{"formula": "Si(nPr)Cl3 adsorbed on hydroxylated monoclinic ZrO2(-111), with 4.5 bridging OH per nm²", "case": "coverage 0.75 per nm², intact", "xc": "RPBE-D3//r2SCAN+rVV10", "remark": "not checked against measurements; partly dissociated, with a bond stretched by over 18%; at best metastable, as a reacted form is lower in r2SCAN+rVV10; a bond of the surface opens", "adsorption energy (negative if bound) [eV]": -1.38}
{"formula": "Ru", "sg": "P6_3/mmc", "case": "in tension along [2-1-10], other stresses relaxed", "xc": "r²SCAN", "transverse strain perpendicular to the loading direction and to [0001] at 1% tensile strain [%]": -0.3, "transverse strain perpendicular to the loading direction and to [0001] at 2.5% tensile strain [%]": -0.7, "transverse strain perpendicular to the loading direction and to [0001] at 5% tensile strain [%]": -1.3, "transverse strain perpendicular to the loading direction and to [0001] at 7.5% tensile strain [%]": -2.0, "transverse strain perpendicular to the loading direction and to [0001] at 10% tensile strain [%]": -2.6, "transverse strain perpendicular to the loading direction and to [0001] at 12.5% tensile strain [%]": -3.4}
{"formula": "AlAs", "case": "substitutional Se impurity at the As site (Se_{As}), charge +1, no free-carrier scattering, 1e20 defects/cm³", "xc": "PBEsol (partly with r2SCAN force constants) + T-matrix and Boltzmann transport", "remark": "the same calculation in r2SCAN missed its lab check on dopants that give free carriers; the defect's scattering is probably a little low; the change in the bonds probably reaches beyond the atoms calculated", "LTC at 300 K with the defect modelled solely by changes in interatomic force constants [W/m-K]": 64.6}
{"formula": "CH3N(CH)CH2* dissociation into CH3NCH2* and CH* on the Al/Rh-terminated RhAl(110) surface", "xc": "rev-vdW-DF2", "remark": "not checked against measurements", "ΔE of reaction with adsorbates at infinite separation [eV]": 0.44}
{"formula": "amorphous InGaZn4O7 with an amorphous Al2O3 overlayer", "case": "model's 33 Zn atoms bonded to four O in the amorphous InGaZn4O7 in a stack", "xc": "PBEsol on HSE06 geometries", "remark": "atoms' shifts narrowly missed their lab check; one small model of the interface", "average initial-state Zn 2p core-level shift relative to the mean binding energy inside the amorphous InGaZn4O7 [eV]": 0.12, "lowest initial-state Zn 2p BE shift with respect to the average line position inside the a-InGaZn4O7 [eV]": -0.29, "highest Zn 2p core-level BE shift excluding final-state effects, referenced to the mean line inside the amorphous InGaZn4O7 [eV]": 0.62}
{"formula": "F-covered W(110) at a coverage of 21.2 F atoms/nm², starting from the clean surface", "case": "reaction HF(g) → F(surface) + 1/2 H2(g), 0.85 nm² cell", "xc": "rev-vdW-DF2//r2SCAN+rVV10", "remark": "r2SCAN+rVV10 missed its lab check; a rebuilt layer, which a real surface needn't reach", "mean ΔE_rxn from zero up to this coverage [eV]": -0.92}
{"formula": "the aqueous conversion of [YCl(OH)(H2O)6]⁺ (dodecahedral, singlet) to [YCl(OH)(H2O)5]⁺ (pentagonal bipyramidal, singlet)", "case": "balanced by liquid water", "xc": "LC-ωPBE-D3(BJ)/SMD//B3LYP-D4 with no outer waters", "remark": "not checked against measurements", "standard Gibbs energy change (ΔG°, 25 °C) [kJ mol⁻¹]": -1.4}
{"formula": "hexafluoroacetylacetone (enol) adsorbed on Ge(100)-(2×1), with one H on each dimer atom", "case": "coverage 0.78 per nm², intact", "xc": "r2SCAN+rVV10", "closest nonbonded contact between adsorbate H and surface Ge [Å]": 3.12, "largest change in oxygen-hydrogen bond length on adsorption [Å]": -0.011}
{"formula": "isolated neutral Cu–Re atom pair", "case": "lowest electronic state found", "xc": "scalar-relativistic r2SCAN", "HOMO energy at 0.8 Å [eV]": -4.80, "HOMO energy at 0.9 Å [eV]": -4.64, "HOMO energy at 1 Å [eV]": -4.53, "HOMO energy at 1.1 Å [eV]": -4.33, "HOMO energy at 1.2 Å [eV]": -4.66, "HOMO energy at 1.3 Å [eV]": -4.62}
{"formula": "O interstitial in amorphous In-Ga-Zn-O (In:Ga:Zn = 3:2:1)", "case": "at a site where it rests at charge 0 as a peroxide ion, with O bonded to In at 2.10 Å, In at 2.12 Å, and O bonded to Zn at 2.18 Å, In at 2.21 Å, Fermi level at the conduction band minimum, against ½O2", "xc": "HISS", "remark": "a learned potential made the glass; not checked against measurements, and a related check on crystals missed; one site in one model", "E_f (q = 0) [eV]": 0.63, "E_f (q = -2) [eV]": -1.63}
{"formula": "CdI2-type HfS2", "case": "substitutional Sc impurity at the Hf site (Sc_{Hf}), in the growth that favours it most, with chemical potentials relative to the elements of -5.31 eV for Sc and -5.1 eV for Hf", "xc": "r2SCAN+rVV10 with HSE06 band edges", "remark": "not checked against measurements", "formation energy at the VBM for charge state +1 [eV]": 1.71, "formation energy at the VBM for charge state -1 [eV]": 1.15, "defect formation energy E^f for a mid-gap Fermi level [eV]": 0.22}
{"formula": "dried amorphous SiO2, with strained, exposed Si and 1.4 free OH per nm²", "case": "O atom (bonded to C, and to Si of the surface) of intact adsorbed acetone, coverage 0.69 per nm²", "xc": "r2SCAN ΔSCF on r2SCAN+rVV10 geometries", "remark": "its lab check passed, but had no case like this; one small patch, and a learned potential made the glass; the surface is metastable, as it has a lower form; at best metastable, as a reacted form is lower", "ΔBE_initial(O 1s) vs. substrate peak [eV]": 2.36}
{"formula": "hydroxylated hexagonal La2O3(0001) (10.0 OH nm⁻²)", "case": "reaction O-H* + AlMe2Cl → O-AlMeCl* + CH4 (first ligand exchange), 1.20 nm² cell", "xc": "r2SCAN+rVV10", "zero-point correction to Ea from the adsorbed state [eV]": -0.07, "difference in zero-point energy between the transition state and the separated reactants [eV]": -0.01, "zero-point correction to E_ads before reaction [eV]": 0.06, "zero-point vibrational energy (ZPVE) correction to the reaction energy between separated reactants and separated products [eV]": 0.06}
{"formula": "AlNi", "sg": "Pm-3m", "case": "suspended (111)-oriented film, 1.07 nm in thickness,, 13 atomic layers, both faces Al-terminated, with 7.1 Cl atoms/nm² adsorbed in an ordered layer on the top face", "xc": "PBEsol on rescaled r2SCAN geometries", "remark": "this method missed its lab check on elements' work functions", "average work function of the top and bottom surfaces [eV]": 5.35}
{"formula": "a free-standing (110) film of 6 cation layers cut from tetragonal (P42/nmc) Hf0.5Zr0.5O2", "case": "indexed on a 3.6 × 3.6 × 5.2 Å cell, Hf and Zr in alternate planes, with 1 × (O added as a peroxide) on each face per 26 Å² cell", "xc": "r2SCAN+rVV10", "remark": "not checked against measurements; it may have no barrier to the lower form; only metastable; the k-mesh can miss a band edge", "depth of the bulk conduction band minimum below the higher of the two surface vacuum levels [eV]": 3.19, "χ (bulk CBM, lower-E_vac side) [eV]": 3.11}
{"formula": "NiAs-type CuSn", "case": "r2SCAN structure", "xc": "r²SCAN", "ρλ along the a axis at constant λ [×10⁻¹⁶ Ω m²]": 8.75, "resistivity–mean free path product for transport along c, constant-λ approximation [×10⁻¹⁶ Ω m²]": 10.2, "ρλ product (constant mean free path, from the direction-averaged conductivity) [×10⁻¹⁶ Ω m²]": 9.19}
{"formula": "amorphous InGaZnO4 generated with a cooling rate of 270 K/ps", "case": "O atom (bonded to 2 Ga and 1 Zn at 1.84 to 1.95 Å), defect-free, quenched sample 1", "xc": "HSE06 on r2SCAN geometries", "remark": "such values missed their lab check; a learned potential made the glass", "¹⁷O QCC (C_Q) [MHz]": 4.33}
{"formula": "gas-phase reaction ZrF(OH)3 → ZrF(OH)2 + OH", "xc": "a collision-limit estimate on CCSD(T)//PBE0-D3(BJ)", "remark": "not checked against measurements", "upper-bound log10 k(p→∞) at 200 °C, with k in s⁻¹": -40.6, "upper-bound log10 k(p→∞) at 300 °C, with k in s⁻¹": -30.5, "upper-bound log10 k(p→∞) at 400 °C, with k in s⁻¹": -23.5}
{"formula": "a-Si3N4 surface bearing 4.3 NH2 groups and 4.3 NH groups per nm²", "case": "reaction N-H* + SiH(NMe2)3 → N-SiH(NMe2)2* + HNMe2 (SiH(NMe2)3 = tris(dimethylamino)silane), 1.16 nm² cell", "xc": "r2SCAN+rVV10", "remark": "this method missed its lab check on barriers; its edge-sharing tetrahedra may be unusually reactive; one patch of a glass that a learned potential made; the adsorbed and transition states count from slightly different forms of the surface; the slab has a lower form", "activation barrier from the adsorbed state [eV]": 1.28}
{"formula": "the gas-phase dissociative ionization e⁻ + SbF2Br → SbF2 + Br⁺ + 2 e⁻", "xc": "r2SCAN-D4//ωB97X-D3(BJ)", "remark": "not checked against measurements", "minimum energy thermochemically required for the reaction at 0 K [eV]": 14.93}
{"formula": "amorphous Al2O3 with 7.2 OH per nm²", "case": "reaction [C6H4N3]* + MoO2Cl2 → Cl* + [C6H4N3]MoO2Cl at a full inhibitor layer of benzotriazole (bound by benzotriazole + OH* → C6H4N3* + H2O; 3.6 per nm²), less one molecule per cell,, 1.11 nm² cell, gas at 10 Pa", "xc": "transition-state theory on rev-vdW-DF2//r2SCAN+rVV10", "remark": "not checked against measurements; from a constrained structure, not a true saddle; one patch of a glass that a learned potential made; the slab has a lower form; with estimated vibrations", "log10 k_fwd (k_fwd in s⁻¹, adsorbed reactant) at 400 °C": -0.4}
{"formula": "borosilicate glass with four B to 15 Si (modelled as Si30B8O72)", "case": "reaction Si-O + HF → Si-F + H-O of one molecule with one Si-O bond, at one 1.62 Å bond picked for a low transition state, with the attacked Si bonded to 4 O, and the leaving O to 2 Si at an angle of 130° to the bond", "xc": "transition-state theory on r2SCAN+rVV10", "remark": "not checked against measurements; the glass is a bond-switching model; the attacked bond doesn't fully break; no tunnelling or back reaction", "log10(A/s⁻¹) at 25 °C (ZPE term included in A)": 13.5, "decadic logarithm of the rate coefficient in s⁻¹ for a molecule in the site neighbouring the bond at 400 °C": 4.7, "reaction rate per bond at 400 °C in equilibrium with a gas reservoir at 1 bar (log10 of the value in s⁻¹)": 1.2, "log10(A/s⁻¹) at 400 °C (ZPE term included in A)": 12.8, "decadic logarithm of the rate coefficient in s⁻¹ for a molecule in the site neighbouring the bond at 900 °C": 7.9, "reaction rate per bond at 900 °C in equilibrium with a gas reservoir at 1 bar (log10 of the value in s⁻¹)": 3.0}
{"formula": "isolated slab with 8 metal-atom layers built from bulk P42/nmc HfO2 in the (112) orientation", "case": "indexed on a 3.6 × 3.6 × 5.2 Å cell, with 2 H2O taken up on each face per 36 Å² cell", "xc": "r2SCAN+rVV10", "remark": "not checked against measurements; it may have no barrier to the lower form; sensitive to the arrangement of H; only metastable; the k-mesh can miss a band edge", "electron affinity from the bulk CBM, averaged over both surfaces [eV]": 1.33}
{"formula": "Si", "case": "pair made of a substitutional Au impurity and a substitutional Al impurity (Au_{Si}–Al_{Si}), charge +1, spin 1/2, about Cs symmetry, nucleus: Au with 3 Si at 2.42 to 2.45 Å and 1 Al at 2.56 Å, part of the defect, 2.42 Å from the atom with the most spin", "xc": "DD-PBE0 on HSE06 geometries", "remark": "transition-metal guests' couplings missed their lab check", "¹⁹⁷Au Fermi contact term a_iso [MHz]": -28.2, "¹⁹⁷Au anisotropic hyperfine coupling b (A∥ = a + 2b) [MHz]": 14.1}
{"formula": "wurtzite AlN with Zn on 4.17% of the cation sites and Hf on 4.17% of the cation sites", "case": "stress-free, one quasi-random Al44Zn2Hf2N48 cell", "xc": "HSE06", "c-axis longitudinal acoustic velocity with piezoelectric stiffening [km/s]": 9.96}
{"formula": "bare Rh(111)", "case": "C atom (in C4H10AlO; bonded to H, O and 2 C) of reacted AlMe2(OiPr) (split into C4H10AlO (on Rh) and CH3 (on Rh)), coverage 1.01 per nm²", "xc": "r2SCAN+rVV10", "remark": "other products may be lower", "bonded C–H distance [Å]": 1.10, "bonded C–O distance [Å]": 1.43, "r(C-C) [Å]": 1.51, "height h above the top non-H atom of the adsorbate-free slab [Å]": 3.3}
{"formula": "the reaction SiC* → C* + Si* on Si-terminated C54-TiSi2(111)", "xc": "optB88-vdW//rev-vdW-DF2", "remark": "the same calculation in rev-vdW-DF2 missed its lab check", "forward activation barrier from the adsorbed reactant [eV]": 1.18}
{"formula": "one Al atom on free-standing graphene with a divacancy whose 4 rim atoms each carry one H", "xc": "rev-vdW-DF2 on r2SCAN+rVV10 geometries", "remark": "the same calculation in r2SCAN+rVV10 missed its lab check", "E_sheet + E_free atom − E_sheet+atom at the most stable site [eV]": 1.29, "transition-state energy for penetration relative to the free atom [eV]": 0.45, "energy of the most strongly bound site measured from the adatom state on the pristine sheet [eV]": -0.15, "energy of the penetration transition state referenced to the adatom on the pristine sheet [eV]": 1.59}
{"formula": "gas-phase insertion pathway from SiH2Cl2 + SiF2 to SiHCl2SiHF2", "xc": "r2SCAN-D4//ωB97X-D3(BJ)", "remark": "the same calculation in ωB97M-V missed its lab check on activation energies", "H(TS) − H(separated reactants) at 298 K on the singlet (S = 0) surface [kJ mol⁻¹]": 78.3}
{"formula": "amorphous InGaZn4O7 with an amorphous HfO2 overlayer", "case": "Zn atom (bonded to 4 O at 1.90 to 2.04 Å; 2.5 Å from the defect's centre; 2.0 Å into the amorphous InGaZn4O7 from the interface) at an O vacancy with added 2 H (charge +2; 0.1 Å into the amorphous InGaZn4O7 from the interface) in a stack", "xc": "HSE06 ΔSCF", "remark": "atoms' shifts narrowly missed their lab check; one small model of the interface; includes a wider rearrangement of the stack", "Zn 2p binding energy shift relative to the average inside the defect-free amorphous InGaZn4O7 [eV]": 0.03}
{"formula": "polar orthorhombic (Pca21) Hf0.5Zr0.5O2 with Si on 6.25% of the cation sites", "case": "clamped to the polar phase's (001) plane at -2% biaxial strain, in its own lowest orientation, one quasi-random Hf15Zr15Si2O64 cell", "xc": "r2SCAN+rVV10", "mean atomic charge of Si from Bader analysis [e]": 3.29, "mean atomic charge of Hf from Bader analysis [e]": 2.72, "mean atomic charge of Zr from Bader analysis [e]": 2.69, "mean atomic charge of O from Bader analysis [e]": -1.37}
{"formula": "antipolar Pbca-Hf0.5Zr0.5O2 with 3.12% of the host cations replaced by cobalt and 1.56% of the oxygen sites left vacant to compensate", "case": "stress-free, one quasi-random Zr16Hf15CoO63 cell", "xc": "r²SCAN", "remark": "not checked against measurements", "short lattice constant of the pseudocubic cell [Å]": 5.024, "median of the three pseudocubic lattice parameters [Å]": 5.091, "maximum pseudocubic lattice parameter [Å]": 5.243}